Simulation summary

Compound; Symmetry; Method; Remark; Result
Ca2Mg2Au4AlGa; C222; r²SCAN; -; volume 21.1 Å³/atom
intermetallic MnFe2Pt3; P4/mmm; MS1; not the ground state; net moment 1.94 μB/atom
sodium barium lanthanum iodide (NaBaLaI6); P3; r²SCAN; without LO-TO splitting; top optical phonon 105 cm-1
NaIrSe2; R3m; r²SCAN; -; energy of formation -0.72 eV/atom